DFT results

Crystal; Symmetry; Case; Functional; Result
Ag1 Cd1 Cu1 S3 Se1 Sn1; No. 1; -3% biaxial strain in the (010) plane; r²SCAN+D3(BJ)-ATM; "energy relative to the unstrained cell 9.367 meV/atom; mean in-plane stress, positive in tension -2.127 GPa"
hexagonal diamond Si; No. 194; +0.5% uniaxial strain along [0001]; modified Tersoff (force field); "energy relative to the unstrained cell 0.286 meV/atom; uniaxial stress, positive in tension 0.915 GPa"
Al1 As1 In1 P1; No. 160; -1% biaxial strain in the (0001) plane; GFN1-xTB (tight binding); "energy relative to the unstrained cell 1.822 meV/atom; mean in-plane stress, positive in tension -1.232 GPa"
Mg2 O5 Zn3; No. 119; -1% biaxial strain in the (001) plane; r2SCAN; "energy relative to the unstrained cell 0.963 meV/atom; mean in-plane stress, positive in tension -1.218 GPa"
Al1 As3 Ga2; No. 119; -1% biaxial strain in the (001) plane; PBEsol; "energy relative to the unstrained cell 1.719 meV/atom; mean in-plane stress, positive in tension -1.159 GPa"
Ba1 Mg2 S2 Se1; No. 71; +1.5% uniaxial strain along [001]; r2SCAN; "energy relative to the unstrained cell 1.405 meV/atom; uniaxial stress, positive in tension 1.225 GPa"
Ba2 La1 O6 Ta1; No. 148; -2% biaxial strain in the (0001) plane; r²SCAN+D3(BJ)-ATM; "energy relative to the unstrained cell 9.020 meV/atom; mean in-plane stress, positive in tension -4.380 GPa"
alpha-rhombohedral B; -; -1.2% biaxial strain in the (0001) plane; r2SCAN; "energy relative to the unstrained cell 3.815 meV/atom; mean in-plane stress, positive in tension -7.262 GPa"
ZnO; F-43m; +2.4% uniaxial strain along [001]; PET-OMAD-S (machine-learned potential); "energy relative to the unstrained cell 1.251 meV/atom; uniaxial stress, positive in tension 1.478 GPa"
Ca3 Pb1 Sn2 Te6; No. 12; +1% biaxial strain in the (001) plane; PET-OMAD-S (machine-learned potential); "energy relative to the unstrained cell 1.598 meV/atom; mean in-plane stress, positive in tension 0.797 GPa"
Al2 As5 B1 Ga1 In1; No. 8; +2% biaxial strain in the (001) plane; MACE-MPA-0 (machine-learned potential); "energy relative to the unstrained cell 5.300 meV/atom; mean in-plane stress, positive in tension 1.842 GPa"
Cu3Au-type NbIr3; -; +2% uniaxial strain along [110]; PET-MAD-S 1.6 (machine-learned potential); "energy relative to the unstrained cell 8.720 meV/atom; uniaxial stress, positive in tension 8.981 GPa"